ordered Mg0.8Cd0.2S (P3m1), (11-20) surface, terminated by Mg4CdS5 over Mg4CdS5, from the bulk band edges | HSE | E_vac − E_CBM: 3.38 eV
Na2KP3O9 (P-1), F(O), site 2i at 0.39 0.11 0.23 | r2SCAN with HSE06 band edges | trap level Et − Ev (+/-): 4.52 eV | trap depth Ec − Et (+/-): 2.64 eV
SrB2S4 (R-3), (01-12) surface, ending in S over SrB, from the bulk band edges | HSE | E_vac − E_CBM: 3.25 eV
C8H8CdN6S2 (P21/c), neutral V(H), site 4e at 0.28 0.02 0.84, H-rich | r2SCAN+rVV10 | formation enthalpy: 2.55 eV
RhPd3Te8 (C2/m) | r2SCAN+rVV10 | area-normalized exfoliation energy: 39.9 meV Å⁻² | energy per atom required to isolate a layer from the bulk: 187 meV/atom | monolayer DOS at EF: 0.20 per eV per atom | monolayer work function: 4.98 eV | vertical distance between the top and bottom atoms of a layer: 2.90 Å
InAg4P10 (R3m), (0001) surface, terminated by Ag3P over 3 P | r²SCAN | E_vac − EF: 4.46 eV
Cu2InAlSe4 (I-4), Al vacancy | HSE | trap level Et − Ev (-/2-): 0.79 eV | trap depth Ec − Et (-/2-): 0.68 eV | trap level Et − Ev (2-/3-): 1.18 eV | trap depth Ec − Et (2-/3-): 0.28 eV
kagome iron germanide, (0001) surface, terminated by Fe3Ge over 2 Ge | r²SCAN | E_vac − EF: 5.03 eV
GaIn2Pt2PdZr3 (Amm2), (011) surface, terminated by half a layer of In over ZrIn and, on the other side, terminated by half a layer of In over Pt | r²SCAN | mean surface excess energy per unit area: 1.69 J/m2 | mean tensile surface stress averaged over in-plane directions: 1.9 N/m
Sn3O4 (tritin tetroxide) (P21/c) | r2SCAN+rVV10 | ΔEf: -1.65 eV/atom
HgCu2GeTe2Se2 (C2), N(Se) | HSE | trap level Et − Ev (0/-): 0.06 eV | trap depth Ec − Et (0/-): 0.36 eV
Ag2Sr (Imma), (001) surface, terminated by Sr over 2 Ag | r²SCAN | outward displacement of the outermost Sr atoms relative to the slab centre: -0.18 Å